r2SCAN with a full core hole run on amorphous In-Zn-O with In:Zn = 5:1, O atom (neighbours In at 2.10 Å (which has 6 O), In at 2.15 Å (5 O), In at 2.15 Å (6 O), In at 2.34 Å (6 O)), defect-free, quenched sample 4, 1 eV broadening, energy scale calibrated to ZnO's measured peak (remark: such values missed their lab check; a learned potential made the glass) finished: oxygen K-edge photoabsorption onset (defined by σ reaching 0.25 Mb) = 531.85 eV, centroid energy of the O K-edge absorption spectrum between 528 and 548 eV = 538.17 eV, energy of the 1st of 3 peaks in the oxygen K-edge X-ray absorption spectrum = 534.2 eV, O K-edge NEXAFS peak energy (2nd peak out of 3) = 538.5 eV, E_peak (O K-edge absorption, peak 3 of 3) = 540.3 eV
transition-state theory with Eckart tunneling on ωB97M-V//ωB97X-D3(BJ) run on gas-phase abstraction Ti(N(CH3)2)2Cl2 + NH2 → Ti(CH3NCH2)(N(CH3)2)Cl2 + NH3 (remark: not checked against measurements) finished: log₁₀ of the rate coefficient in cm³ molecule⁻¹ s⁻¹ at 100 °C in the high-pressure limit = -15.4, log₁₀ of the rate coefficient in cm³ molecule⁻¹ s⁻¹ at 200 °C in the high-pressure limit = -15.2, log₁₀ of the rate coefficient in cm³ molecule⁻¹ s⁻¹ at 300 °C in the high-pressure limit = -15.0, log₁₀ of the rate coefficient in cm³ molecule⁻¹ s⁻¹ at 400 °C in the high-pressure limit = -14.9
PBEsol on HSE06 geometries run on monoclinic Ga2O3, N_{O}-Li_{Ga}, charge 0, spin 1/2, on the O site with 3 Ga at a mean 1.91 Å and the Ga site with 6 O at a mean 2.00 Å, about C1 symmetry, nucleus: O with 3 Ga at 1.83 to 1.94 Å, 2.83 Å from the atom with the most spin finished: ¹⁷O hyperfine coupling (A_xx + A_yy + A_zz)/3 = -6.65 MHz, A_dip(¹⁷O) (A∥ = A_iso + 2A_dip) = -3.86 MHz, e²qQ/h for ¹⁷O = 6.63 MHz, spin density integrated over the atom's Voronoi cell = 0.022 electrons
harmonic transition-state theory on r2SCAN+rVV10//rev-vdW-DF2 run on reaction Ni(CH2CHCH2)(Cp)* → Ni(CH2CHCH2)* + (Cp)* on Al/Ni-terminated NiAl(110) precovered with 3.0 (Cp) per nm², 1.64 nm² cell (remark: the same calculation in rev-vdW-DF2 missed its lab check on clean surfaces' barriers; the barrier may be too high, as the path starts above the reactants' lowest state; DFT didn't follow the whole path; may be too fast, as any rise to the separated fragments isn't counted) finished: base-10 logarithm of the forward reaction rate constant in s⁻¹ at 200 °C = -9.6, base-10 logarithm of the forward reaction rate constant in s⁻¹ at 300 °C = -5.8, base-10 logarithm of the forward reaction rate constant in s⁻¹ at 400 °C = -3.1, log10 of the reactive sticking probability at 300 °C, assuming no blocking by the layer = -18.2
r2SCAN+rVV10 on rev-vdW-DF2 geometries run on bare rutile SnO2(110), ordered monolayer of the sulfonic acid C10H5F17O3S (R-SO3H → RSO3* + H*, R = 1H,1H,2H,2H-perfluorodecyl, H* on a surface anion) (remark: this kind of calculation missed its lab check; sensitive to the slab's thickness) finished: molecular areal density of lowest energy per molecule (candidates 1.86, 2.33 and 3.11) = 2.33 molecules/nm²
r2SCAN-D4//ωB97X-D3(BJ) run on gas-phase dipolar dissociation MgH(NiPr2) + e⁻ → MgH⁻ + NiPr2⁺ (rearranged) + e⁻ (remark: not checked against measurements) finished: 0 K thermochemical limit for the reaction = 6.86 eV
DFT-HSE06 run on As vacancy near the interface of Al2O3 on As-terminated GaAs(001), 3.6 Å into the GaAs from interface 1, the upper As-terminated (001) face of GaAs against Al2O3, at a site bonded to 4 Ga (remark: one site in one model; the defect moves or rebonds away from this site) finished: total spin magnetisation in charge state -2 = 1 μB, nearest Ga–Ga spacing across the vacancy for q = -2 = 2.42 Å, largest Hirshfeld atomic magnetic moment, on As, in charge state -2 = 0.66 μB
DFT-r2SCAN run on VN (vanadium nitride) (space group P-6m2), Si diffusion by exchange with a vacancy, on V's site, paired with a vacancy of V (remark: not checked against measurements; a structure wasn't relaxed in its final electronic state; activation energies built on it missed their lab check) finished: activation energy for migration within the (001) plane = 2.77 eV, upper bound on the migration barrier for three-dimensional diffusion = 3.35 eV, highest saddle-point energy for solute jumps, relative to the most stable solute–vacancy pair = 0.87 eV
DFT-PBEsol run on clean W(110) surface, band of the symmetric W-C stretch of C bonded to Mo, O and three W (mixed with the skeletal bend at C bonded to Mo, O and three W; the lower in wavenumber of 2 such; one mode per cell) at the reacting site after the step Mo(CO)6 → Mo(CO)5* + CO*, 1.1 nm² cell (remark: such values missed their lab check in r2SCAN+rVV10; the product may have lower forms) finished: harmonic frequency = 541 cm⁻¹
DFT-r2SCAN run on Ni solute at the (11-24)[1-100] STGB in hcp Ru, substituting for Ru, 3.1 solute atoms per nm² finished: d_min(Ni-Ru) = 2.29 Å, net Bader charge of the Ni solute atom = -0.02 e, grain boundary expansion relative to the clean boundary, measured along the boundary normal = -0.08 Å
r2SCAN+rVV10 run on β-Si3N4(0001) with 6.0 F and 6.0 NH per nm², ligand transfer F* + AlCl3 → Cl* + AlFCl2, which hands Cl to a top Si atom (originally bonded to 3 N and 1 F), 1.50 nm² cell (remark: the saddle covers only part of the step; the saddle may be that of another motion) finished: ZPE correction to the activation energy from the adsorbed state = -0.02 eV, zero-point energy correction to the transition-state energy, relative to the separated reactants = 0.01 eV
ωB97M-V//ωB97X-D3(BJ) run on gaseous LaCl3(CO), name: carbonyltrichlorolanthanum finished: contribution of chlorine 3p atomic orbitals to the molecular orbital that loses an electron on vertical ionization = 96 %, √⟨r²⟩ of the orbital emptied upon vertical ionization = 2.7 Å
DFT-r2SCAN run on MgO (magnesium oxide), Au_{Mg} center, net spin 0 μB at charge +3 and 1 μB at charge +2 (remark: the carrier changes its orbital on the way; such barriers missed their lab check, and real ones can be far lower) finished: hole capture barrier E_b (classical, CCD, initial charge state q = +2) = 0.31 eV, E_b (Marcus), hole capture, q = +2 = 0.30 eV
PBEsol on rescaled r2SCAN geometries run on added chlorine atom in amorphous Ta4N5, in one cell, at the highest saddle of the easiest endless path, with nearby atoms Ta 2.47, N 2.53, N 2.55, Ta 2.55, N 2.58, Ta 2.60, Ta 2.78, N 2.81, Ta 2.81, Ta 2.96 Å away, without zero-point energy (remark: not checked against measurements; a most stable site has a host atom moved to another place, and a lower one may have been missed; an unconverged hop may be higher; for H in metallic glasses such barriers are mostly above the measured ones; a learned potential made the glass) finished: diffusion activation energy = 3.69 eV
r2SCAN on HSE06 geometries run on HfZrO4 (hafnium zirconium oxide) (space group Pc), Mn_{Hf} center, polar orthorhombic phase, Hf and Zr in alternate (001) planes, charge +1, spin 2, about C1 symmetry (remark: a state with opposed spins is lower; the ground state is unsure) finished: net spin magnetization summed over all Hf sites = 0.00 electrons, net spin magnetization summed over all Mn sites = 2.84 electrons, net spin magnetization summed over all O sites = 1.15 electrons, net spin magnetization summed over all Zr sites = 0.01 electrons
LAK run on N on O's site in a stack of amorphous SiO2 between TaN(001) electrodes with 4.0 more O per nm², 9.5 Å from the electrode's outer plane at interface 1, in the amorphous SiO2, at a site bonded to 2 Si, 8.0×10¹³ per cm² (remark: one site in one model; not checked against measurements) finished: defect formation energy, E_F set by the metal electrode, μ from the total energies of the N2 and O2 molecules = 4.86 eV
r2SCAN with semicore states run on amorphous In-Ga-Zn oxide (In:Ga:Zn = 5:1:6), O atom (bonded to 2 In and 2 Zn at 1.92 to 2.40 Å), defect-free, quenched sample 7 (remark: such values missed their lab check; a learned potential made the glass) finished: ¹⁷O QCC (C_Q) = 4.71 MHz
ωB97X-D3(BJ) run on metathesis reaction WOF4 + Ga(CH3)3 → WO(CH3)F3 + Ga(CH3)2F in the gas phase finished: reacting W-F bond length in reactant 1 = 1.85 Å, W–F Mayer bond order in the first reactant (reacting bond) = 1.02, Hirshfeld charge of W in the first reactant = 1.01 e, internuclear distance of the reacting Ga–C bond in the second reactant = 1.97 Å, BO_Mayer(Ga–C) of the reacting bond in reactant 2 = 1.03, Hirshfeld (stockholder) charge of gallium in the second reactant = 0.52 e
PBEsol ΔSCF on r2SCAN+rVV10 geometries run on bare Ge(100), with buckled dimers (p(2×2)), C atom (bonded to O, and to Ge of the surface) of intact adsorbed CO, coverage 0.78 per nm² (remark: not checked against measurements; less sure, as electrons probably drifted into a level that the hole pulls down) finished: E_B(C 1s) − E_B(C 1s, C bonded to O in CO gas) = -4.99 eV
DFT-r2SCAN run on SiC (space group P63mc), Si on C's site at the Si core of the basal 90° Shockley partial, 4H polytype, Burgers vector 1/3⟨1-100⟩, line along ⟨11-20⟩, glide plane (0001), core structure: glide set, with the double-period reconstruction, one defect per 12.3 Å of line finished: d_min(Si–X) in bulk, X = any neighboring atom, charge state 0 = 2.15 Å, net charge on the silicon atom from Löwdin population analysis, for the bulk defect with total charge 0 = -0.21 e, bulk defect relaxation volume (q = 0) = 15.7 Å3
rev-vdW-DF2 run on reaction Rh(Me-amd)(CO)2* → Rh(Me-amd)(CO)* + CO* on Rh(111) precovered with 10.2 O per nm², 1.57 nm² cell, Me-amd: N,N'-dimethylacetamidinate finished: Rh-C bond length in the transition state (breaking bond) = 2.66 Å, modulus of the imaginary harmonic frequency of the transition structure on a rigid slab = 184 cm⁻¹, total net Bader charge of the adsorbed species in the TS geometry = 0.71 e, ZPE(TS) − ZPE(reactant state) = -0.03 eV
PBEsol on HSE06 geometries run on AlN (aluminum nitride), Zn_{Al}-Ca_{Al}, charge 0, spin 1, about C1 symmetry, nucleus: Al with 4 N at 1.86 to 1.88 Å, 5.32 Å from the atom with the most spin finished: ²⁷Al quadrupolar coupling constant = -3.53 MHz, spin density integrated over the atom's Voronoi cell = 0.001 electrons
r2SCAN with semicore states run on amorphous In-Zn-O with In:Zn = 1:5, O atom (bonded to 4 Zn at 1.95 to 2.06 Å), defect-free, quenched sample 5 (remark: such values missed their lab check; a learned potential made the glass) finished: ¹⁷O QCC (C_Q) = -2.89 MHz
r2SCAN on r2SCAN+rVV10 geometries run on clean Al(111) surface, adsorbed product of the step H2O → OH* + H* (H2O dissociates at a bond to H), coverage 0.91 per nm² (remark: the product may have lower forms) finished: work function Φ of the adsorbate/substrate system = 4.08 eV
harmonic transition-state theory on RPBE//rev-vdW-DF2 run on the reaction SiH2I* → SiHI* + H* on Co/Si-terminated CoSi2(110) finished: base-10 logarithm of the forward reaction rate constant in s⁻¹ at 200 °C = 11.5, base-10 logarithm of the forward reaction rate constant in s⁻¹ at 300 °C = 11.8, base-10 logarithm of the forward reaction rate constant in s⁻¹ at 400 °C = 11.9, base-10 logarithm of the per-site reverse rate constant in s⁻¹ at 300 °C and unit coverages = 12.8
G0W0@ωB97X-D3(BJ)//ωB97X-D3(BJ) run on gaseous CF3CH=CHCF3, name: (E)-1,1,1,4,4,4-hexafluoro-2-butene (remark: not checked against measurements) finished: negative of the energy of occupied level 11 relative to vacuum, counted from the highest, degenerate levels grouped = 20.7 eV, negative of the energy of occupied level 12 relative to vacuum, counted from the highest, degenerate levels grouped = 20.8 eV, negative of the energy of occupied level 13 relative to vacuum, counted from the highest, degenerate levels grouped = 22.0 eV, negative of the energy of occupied level 14 relative to vacuum, counted from the highest, degenerate levels grouped = 23.5 eV, negative of the energy of occupied level 15 relative to vacuum, counted from the highest, degenerate levels grouped = 25.0 eV, negative of the energy of occupied level 16 relative to vacuum, counted from the highest, degenerate levels grouped = 27.3 eV
DFT-r2SCAN run on CoSi (cobalt silicide) (space group P2_13), isolated [110] nanowire with a diameter of 1.35 nm, made, 84 atoms per repeat, as Co42Si42 finished: broken-bond fraction of the ideal bulk-truncated structure (bulk bonds ≤ 2.75 Å) = 18 %, proportion of under-coordinated atoms in the unrelaxed, as-cut geometry = 57 %
G0W0@ωB97X-D3(BJ)//ωB97X-D3(BJ) run on gaseous LaCl2(OEt), name: dichloro(ethoxo)lanthanum (remark: not checked against measurements) finished: negative of the energy of occupied level 1 relative to vacuum, counted from the highest, degenerate levels grouped = 10.4 eV, negative of the energy of occupied level 2 relative to vacuum, counted from the highest, degenerate levels grouped = 11.0 eV, negative of the energy of occupied level 3 relative to vacuum, counted from the highest, degenerate levels grouped = 11.1 eV, negative of the energy of occupied level 4 relative to vacuum, counted from the highest, degenerate levels grouped = 11.2 eV, negative of the energy of occupied level 5 relative to vacuum, counted from the highest, degenerate levels grouped = 11.6 eV, negative of the energy of occupied level 6 relative to vacuum, counted from the highest, degenerate levels grouped = 11.8 eV
r2SCAN+rVV10 run on a free-standing (010) film of 6 cation layers cut from antipolar orthorhombic (Pbca) ZrO2, indexed on a 10.1 × 5.3 × 5.1 Å cell, with 2 HF taken up on each face per 51 Å² cell (remark: not checked against measurements) finished: average bond length d_avg between surface OH and its 2 coordinating cations = 2.19 Å, mean net Bader charge of OH bridging 2 cations at the surface = -0.66 e
all-electron r2SCAN ΔSCF on r2SCAN+rVV10 geometries run on gaseous methylgallium (GaMe), C atom (bonded to 3 H and Ga), isolated molecule (remark: its lab check passed, but lacked some of these elements) finished: E_B(C 1s) − E_B(C 1s of C bonded to 4 H in gas-phase CH4) = -1.56 eV
a collision-limit estimate on ωB97M-V//PBE0-D3(BJ) run on gas-phase reaction Mo(Me-amd)3 → Mo(Me-amd)2 + Me-amd, Me-amd: N,N'-dimethylacetamidinato (remark: not checked against measurements) finished: upper-limit estimate of log10(k_∞ / s⁻¹) at T = 200 °C = -18.1, upper-limit estimate of log10(k_∞ / s⁻¹) at T = 300 °C = -11.3, upper-limit estimate of log10(k_∞ / s⁻¹) at T = 400 °C = -6.6
rev-vdW-DF2 run on bare Ag(111) surface, ordered monolayer of the carboxylic acid C13H23F3O2 (R-COOH → RCOO* + ½ H2, R = 12,12,12-trifluorododecyl), 4.63 molecules per nm², 1 per cell finished: tail gauche bond count = 0 per cell, avg. no. of bonds to substrate = 3 per molecule, average O(molecule)–Ag(surface) bond distance = 2.36 Å